Pt2TaGa [P4/mmm]
functional: r2SCAN meta-GGA
mean Bader charge on platinum atoms: -1.00 e
mean Bader charge on tantalum atoms: 1.24 e
mean Bader charge on gallium atoms: 0.76 e

monoclinic SrB2Se4 [P2_1/c, #14]
functional: r2SCAN meta-GGA
mean Bader charge on strontium atoms: 1.56 e
mean Bader charge on boron atoms: 0.86 e
mean Bader charge on selenium atoms: -0.82 e

orthorhombic Sc6Ru5Ga [Immm, #71]
functional: r2SCAN meta-GGA
mean Bader charge on scandium atoms: 1.48 e
mean Bader charge on ruthenium atoms: -1.57 e
mean Bader charge on gallium atoms: -1.03 e

BaSrCoF6 [P-31c]
functional: r2SCAN+U
mean Bader charge on barium atoms: 1.75 e
mean Bader charge on strontium atoms: 1.71 e
mean Bader charge on cobalt atoms: 1.54 e
mean Bader charge on fluorine atoms: -0.83 e

cubic Ni8N [Fm-3m, #225]
functional: r2SCAN meta-GGA
mean Bader charge on nickel atoms: 0.14 e
mean Bader charge on nitrogen atoms: -1.12 e

monoclinic Ca2YAu6 [C2/m, #12]
functional: r2SCAN meta-GGA
mean Bader charge on calcium atoms: 1.41 e
mean Bader charge on yttrium atoms: 1.82 e
mean Bader charge on gold atoms: -0.77 e

tetragonal SrLa2Pd2 [P4/mbm, #127]
functional: r2SCAN meta-GGA
mean Bader charge on strontium atoms: 0.84 e
mean Bader charge on lanthanum atoms: 1.20 e
mean Bader charge on palladium atoms: -1.62 e

monoclinic Ge3AsP2 [C2/m, #12]
functional: r2SCAN+rVV10
mean Bader charge on germanium atoms: 0.44 e
mean Bader charge on arsenic atoms: -0.32 e
mean Bader charge on phosphorus atoms: -0.50 e

hexagonal Zr5Pb3 [P6_3/mcm, #193]
functional: r2SCAN meta-GGA
mean Bader charge on zirconium atoms: 1.03 e
mean Bader charge on lead atoms: -1.72 e

Ba2SnS5 [P21/c]
functional: r2SCAN+rVV10
mean Bader charge on barium atoms: 1.51 e
mean Bader charge on tin atoms: 1.54 e
mean Bader charge on sulfur atoms: -0.91 e

Ge2SeS [P21/m]
functional: r2SCAN+rVV10
mean Bader charge on germanium atoms: 0.77 e
mean Bader charge on selenium atoms: -0.68 e
mean Bader charge on sulfur atoms: -0.86 e

NaCo2As3O10 [P-1]
functional: r2SCAN+U
mean Bader charge on sodium atoms: 0.91 e
mean Bader charge on cobalt atoms: 1.48 e
mean Bader charge on arsenic atoms: 2.83 e
mean Bader charge on oxygen atoms: -1.23 e

tetragonal HfZr2NbN [P4/mmm, #123]
functional: r2SCAN meta-GGA
mean Bader charge on hafnium atoms: 0.96 e
mean Bader charge on zirconium atoms: 1.12 e
mean Bader charge on niobium atoms: -1.17 e
mean Bader charge on nitrogen atoms: -2.03 e

orthorhombic SrLaGaGe [Amm2, #38]
functional: r2SCAN meta-GGA
mean Bader charge on strontium atoms: 1.29 e
mean Bader charge on lanthanum atoms: 1.31 e
mean Bader charge on gallium atoms: -1.10 e
mean Bader charge on germanium atoms: -1.50 e

orthorhombic Ca2Pd7Si4 [Pmn2_1, #31]
functional: r2SCAN meta-GGA
mean Bader charge on calcium atoms: 1.43 e
mean Bader charge on palladium atoms: -0.67 e
mean Bader charge on silicon atoms: 0.46 e

rhombohedral CoZr3S6 [R-3, #148]
functional: r2SCAN meta-GGA
mean Bader charge on cobalt atoms: 0.75 e
mean Bader charge on zirconium atoms: 2.06 e
mean Bader charge on sulfur atoms: -1.15 e

monoclinic Rb3OF [C2/c, #15]
functional: r2SCAN+rVV10
mean Bader charge on rubidium atoms: 0.79 e
mean Bader charge on oxygen atoms: -1.47 e
mean Bader charge on fluorine atoms: -0.89 e

monoclinic Ca3La2Sn4 [P2_1/c, #14]
functional: r2SCAN meta-GGA
mean Bader charge on calcium atoms: 1.34 e
mean Bader charge on lanthanum atoms: 1.43 e
mean Bader charge on tin atoms: -1.72 e

monoclinic Sr2RhIrO6 [C2/m, #12]
functional: r2SCAN meta-GGA
mean Bader charge on strontium atoms: 1.60 e
mean Bader charge on rhodium atoms: 1.47 e
mean Bader charge on iridium atoms: 1.78 e
mean Bader charge on oxygen atoms: -1.08 e

tetragonal CsTl2CdCl5 [I4/mcm, #140]
functional: r2SCAN+rVV10
mean Bader charge on cesium atoms: 0.87 e
mean Bader charge on thallium atoms: 0.75 e
mean Bader charge on cadmium atoms: 1.14 e
mean Bader charge on chlorine atoms: -0.70 e

hexagonal Hf6CoAs2 [P-62m, #189]
functional: r2SCAN meta-GGA
mean Bader charge on hafnium atoms: 0.97 e
mean Bader charge on cobalt atoms: -2.10 e
mean Bader charge on arsenic atoms: -1.87 e

tetragonal MgRuTaO6 [P4_2nm, #102]
functional: r2SCAN meta-GGA
mean Bader charge on magnesium atoms: 1.77 e
mean Bader charge on ruthenium atoms: 2.21 e
mean Bader charge on tantalum atoms: 3.03 e
mean Bader charge on oxygen atoms: -1.17 e

cubic ErPt4In [F-43m, #216]
functional: r2SCAN meta-GGA
mean Bader charge on erbium atoms: 1.79 e
mean Bader charge on platinum atoms: -0.62 e
mean Bader charge on indium atoms: 0.70 e

Nb3W2B6 [Cmmm]
functional: r2SCAN meta-GGA
mean Bader charge on niobium atoms: 1.30 e
mean Bader charge on tungsten atoms: 0.63 e
mean Bader charge on boron atoms: -0.86 e

orthorhombic Hf(O2)(SO4) [Pnma, #62]
functional: r2SCAN meta-GGA
mean Bader charge on hafnium atoms: 2.84 e
mean Bader charge on sulfur atoms: 4.20 e
mean Bader charge on oxygen atoms: -1.17 e

hexagonal Sc2HfNi9 [P6_3/mmc, #194]
functional: r2SCAN meta-GGA
mean Bader charge on scandium atoms: 1.53 e
mean Bader charge on hafnium atoms: 1.70 e
mean Bader charge on nickel atoms: -0.53 e

trigonal TlCrTe2 [P-3m1, #164]
functional: r2SCAN+rVV10
mean Bader charge on thallium atoms: 0.45 e
mean Bader charge on chromium atoms: 1.01 e
mean Bader charge on tellurium atoms: -0.73 e

monoclinic ZnTiAs2O6 [Cm, #8]
functional: r2SCAN meta-GGA
mean Bader charge on zinc atoms: 1.39 e
mean Bader charge on titanium atoms: 2.33 e
mean Bader charge on arsenic atoms: 1.81 e
mean Bader charge on oxygen atoms: -1.22 e

rhombohedral Mg2RhCu2 [R-3m, #166]
functional: r2SCAN meta-GGA
mean Bader charge on magnesium atoms: 1.56 e
mean Bader charge on rhodium atoms: -1.81 e
mean Bader charge on copper atoms: -0.66 e

orthorhombic PbAl2Se2S2 [Cccm, #66]
functional: r2SCAN+rVV10
mean Bader charge on lead atoms: 1.15 e
mean Bader charge on aluminum atoms: 2.29 e
mean Bader charge on selenium atoms: -1.38 e
mean Bader charge on sulfur atoms: -1.49 e

cubic LiTl2MoF6 [Fm-3m, #225]
functional: r2SCAN+U
mean Bader charge on lithium atoms: 0.93 e
mean Bader charge on thallium atoms: 0.88 e
mean Bader charge on molybdenum atoms: 2.14 e
mean Bader charge on fluorine atoms: -0.81 e

rhombohedral BaY(BO3)2 [R-3, #148]
functional: r2SCAN meta-GGA
mean Bader charge on barium atoms: 1.69 e
mean Bader charge on yttrium atoms: 2.32 e
mean Bader charge on boron atoms: 2.42 e
mean Bader charge on oxygen atoms: -1.47 e